First-principles data

According to harmonic transition-state theory on RPBE//rev-vdW-DF2, the reaction Mo(CH3C(CH2)(CH3)N)((CH3)3CN)(N(CH3)2)2* → Mo((CH3)3CN)(N(CH3)2)2* + CH3C(CH2)(CH3)N* on Mo(321) has a log10 of the forward rate coefficient in s⁻¹ at 200 °C of 4.4, a log10 of the forward rate coefficient in s⁻¹ at 300 °C of 5.9, a log10 of the forward rate coefficient in s⁻¹ at 400 °C of 6.9 and a base-10 logarithm of the per-site reverse rate constant in s⁻¹ at 300 °C and unit coverages of -10.9.

At the harmonic transition-state theory on RPBE//rev-vdW-DF2 level, the reaction cyclo[C(CH3)(SiCl2)CHCHCHCH]* → cyclo[C(CH3)(SiCl)CHCHCHCH]* + Cl* on Si-terminated PtSi(011) (axes b < a < c) shows a log10 of the forward rate coefficient in s⁻¹ at 200 °C of 10.6, a log10 of the forward rate coefficient in s⁻¹ at 300 °C of 11.1 and a log10 of the forward rate coefficient in s⁻¹ at 400 °C of 11.4.

At the harmonic transition-state theory on rev-vdW-DF2 level, AlHI2_ads → AlHI_ads + I_ads on aluminum-terminated Al3Ti(110) (remark: this method missed its lab check on barriers) shows a log10 of the forward rate coefficient in s⁻¹ at 200 °C of 9.8, a log10 of the forward rate coefficient in s⁻¹ at 300 °C of 10.3, a log10 of the forward rate coefficient in s⁻¹ at 400 °C of 10.6, a base-10 logarithm of the per-site reverse rate constant in s⁻¹ at 300 °C and unit coverages of 12.3 and a log₁₀ of the surface reaction probability per collision from the gas phase at 300 °C of 0.0.

According to harmonic transition-state theory on rev-vdW-DF2, Ti(HI)NI3* → TiNI3* + HI* on N/Ti-terminated TiN(100) (remark: this method missed its lab check on barriers; no saddle was found on the path) has a log10 of the forward rate coefficient in s⁻¹ at 200 °C of 11.9, a log10 of the forward rate coefficient in s⁻¹ at 300 °C of 12.2, a log10 of the forward rate coefficient in s⁻¹ at 400 °C of 12.4 and a base-10 logarithm of the per-site reverse rate constant in s⁻¹ at 300 °C and unit coverages of 11.3.

At the harmonic transition-state theory on rev-vdW-DF2 level, the reaction HI* + F* → HF* + I* on W(110) (remark: this method missed its lab check on barriers) shows a log₁₀(k1/s⁻¹), forward step, per site with θ = 1 for each adsorbed reactant, T = 200 °C of 11.8, a log₁₀(k1/s⁻¹), forward step, per site with θ = 1 for each adsorbed reactant, T = 300 °C of 11.9, a log₁₀(k1/s⁻¹), forward step, per site with θ = 1 for each adsorbed reactant, T = 400 °C of 12.0 and a base-10 logarithm of the per-site reverse rate constant in s⁻¹ at 300 °C and unit coverages of 4.9.

According to harmonic transition-state theory on rev-vdW-DF2, the reaction CH3CCH* → CH3CC* + H* on Ir(111) (remark: this method missed its lab check on barriers) has a log10 of the forward rate coefficient in s⁻¹ at 200 °C of 1.8, a log10 of the forward rate coefficient in s⁻¹ at 300 °C of 3.9, a log10 of the forward rate coefficient in s⁻¹ at 400 °C of 5.4, a base-10 logarithm of the per-site reverse rate constant in s⁻¹ at 300 °C and unit coverages of 6.6 and a log₁₀ of the surface reaction probability per collision from the gas phase at 300 °C of 0.0.

According to harmonic transition-state theory on r²SCAN+rVV10//rev-vdW-DF2, SiH2F(a) → SiHF(a) + H(a) on the (110) face of CsCl-prototype RuSi terminated by both Ru and Si (remark: the same calculation in rev-vdW-DF2 missed its lab check on barriers) has a log10 of the forward rate coefficient in s⁻¹ at 200 °C of 7.2, a log10 of the forward rate coefficient in s⁻¹ at 300 °C of 8.4, a log10 of the forward rate coefficient in s⁻¹ at 400 °C of 9.2 and a base-10 logarithm of the per-site reverse rate constant in s⁻¹ at 300 °C and unit coverages of 10.3.

At the harmonic transition-state theory on optB88-vdW//rev-vdW-DF2 level, the reaction Ru(CH2CHCH2)2* + O* → Ru(CH2CHCH2)(CH2CHCH)* + OH* on Ru(0001) (remark: the same calculation in rev-vdW-DF2 missed its lab check on barriers; a lower path, on which other bonds change too, may exist; the barrier may be far too high, as the path may not begin at the reactant's lowest pose) shows a log₁₀(k1/s⁻¹), forward step, per site with θ = 1 for each adsorbed reactant, T = 200 °C of -2.9, a log₁₀(k1/s⁻¹), forward step, per site with θ = 1 for each adsorbed reactant, T = 300 °C of 0.0, a log₁₀(k1/s⁻¹), forward step, per site with θ = 1 for each adsorbed reactant, T = 400 °C of 2.0 and a base-10 logarithm of the per-site reverse rate constant in s⁻¹ at 300 °C and unit coverages of 0.8.

At the harmonic transition-state theory on RPBE//rev-vdW-DF2 level, the decomposition of adsorbed Ru(CH2C(CH)CH2)(CO)3 into adsorbed Ru(CO)3 and adsorbed CH2C(CH)CH2 on the Al-terminated (100) surface of RuAl shows a log10 of the forward rate coefficient in s⁻¹ at 200 °C of 9.9, a log10 of the forward rate coefficient in s⁻¹ at 300 °C of 10.6, a log10 of the forward rate coefficient in s⁻¹ at 400 °C of 11.0 and a base-10 logarithm of the per-site reverse rate constant in s⁻¹ at 300 °C and unit coverages of 1.1.

According to harmonic transition-state theory on RPBE//rev-vdW-DF2, the reaction HI* → H* + I* on Al/Sc-terminated Al3Sc(111) (remark: the saddle is mainly another motion than the bond's breaking) has a log10 of the forward rate coefficient in s⁻¹ at 200 °C of 12.2, a log10 of the forward rate coefficient in s⁻¹ at 300 °C of 12.4, a log10 of the forward rate coefficient in s⁻¹ at 400 °C of 12.5, a base-10 logarithm of the per-site reverse rate constant in s⁻¹ at 300 °C and unit coverages of -1.6 and a log₁₀ of the surface reaction probability per collision from the gas phase at 300 °C of -1.6.

At the harmonic transition-state theory on optB88-vdW//rev-vdW-DF2 level, the reaction Al(N(CH3)2)2Cl* → Al(N(CH3)2)Cl* + N(CH3)2* on Al/Ni-terminated NiAl(110) (remark: the same calculation in rev-vdW-DF2 missed its lab check on barriers; close to its periodic image, so may depend on the cell's size) shows a log10 of the forward rate coefficient in s⁻¹ at 200 °C of 5.5, a log10 of the forward rate coefficient in s⁻¹ at 300 °C of 6.9, a log10 of the forward rate coefficient in s⁻¹ at 400 °C of 8.0, a base-10 logarithm of the per-site reverse rate constant in s⁻¹ at 300 °C and unit coverages of 11.3 and a log₁₀ of the surface reaction probability per collision from the gas phase at 300 °C of 0.0.

At the harmonic transition-state theory on optB88-vdW//rev-vdW-DF2 level, PO* + * → O* + P* on Al/Co-terminated CoAl(110), with * a surface site (remark: the same calculation in rev-vdW-DF2 missed its lab check on barriers) shows a log10 of the forward rate coefficient in s⁻¹ at 200 °C of 11.5, a log10 of the forward rate coefficient in s⁻¹ at 300 °C of 11.6, a log10 of the forward rate coefficient in s⁻¹ at 400 °C of 11.8 and a base-10 logarithm of the per-site reverse rate constant in s⁻¹ at 300 °C and unit coverages of 6.5.

According to harmonic transition-state theory on optB88-vdW//rev-vdW-DF2, the elementary step cyclo[CH(SiCl3)CHCHCHCH]_ads → Cp_ads + SiCl3_ads at the silicon-terminated TaSi2(10-12) surface (remark: the same calculation in rev-vdW-DF2 missed its lab check on barriers) has a log10 of the forward rate coefficient in s⁻¹ at 200 °C of -2.7, a log10 of the forward rate coefficient in s⁻¹ at 300 °C of 0.2, a log10 of the forward rate coefficient in s⁻¹ at 400 °C of 2.2, a base-10 logarithm of the per-site reverse rate constant in s⁻¹ at 300 °C and unit coverages of -3.5 and a log₁₀ of the surface reaction probability per collision from the gas phase at 300 °C of -8.3.

According to harmonic transition-state theory on optB88-vdW//rev-vdW-DF2, the reaction cyclo[CH2CHCHCHCHCHCHCH]* + O* → cyclo[CCHCH2CHCHCHCHCH]* + OH* on Cu(111) (remark: the same calculation in rev-vdW-DF2 missed its lab check on barriers) has a log₁₀(k1/s⁻¹), forward step, per site with θ = 1 for each adsorbed reactant, T = 200 °C of 3.6, a log₁₀(k1/s⁻¹), forward step, per site with θ = 1 for each adsorbed reactant, T = 300 °C of 5.2, a log₁₀(k1/s⁻¹), forward step, per site with θ = 1 for each adsorbed reactant, T = 400 °C of 6.4 and a base-10 logarithm of the per-site reverse rate constant in s⁻¹ at 300 °C and unit coverages of 7.1.

According to harmonic transition-state theory on optB88-vdW//rev-vdW-DF2, the reaction CoH* + H* → Co* + H2* on Co/Si-terminated CoSi(100) (remark: the same calculation in rev-vdW-DF2 missed its lab check on barriers; no saddle was found on the path) has a log₁₀(k1/s⁻¹), forward step, per site with θ = 1 for each adsorbed reactant, T = 200 °C of 9.2, a log₁₀(k1/s⁻¹), forward step, per site with θ = 1 for each adsorbed reactant, T = 300 °C of 10.1, a log₁₀(k1/s⁻¹), forward step, per site with θ = 1 for each adsorbed reactant, T = 400 °C of 10.7 and a base-10 logarithm of the per-site reverse rate constant in s⁻¹ at 300 °C and unit coverages of 11.9.

According to harmonic transition-state theory on rev-vdW-DF2, the reaction C2H6* → 2 CH3* on Si-terminated hexagonal MoSi2(10-11) (remark: this method missed its lab check on barriers; only an estimate, as no saddle converged) has a log10 of the forward rate coefficient in s⁻¹ at 200 °C of -12.0, a log10 of the forward rate coefficient in s⁻¹ at 300 °C of -7.7, a log10 of the forward rate coefficient in s⁻¹ at 400 °C of -4.7, a base-10 logarithm of the per-site reverse rate constant in s⁻¹ at 300 °C and unit coverages of -11.3 and a log₁₀ of the surface reaction probability per collision from the gas phase at 300 °C of -19.6.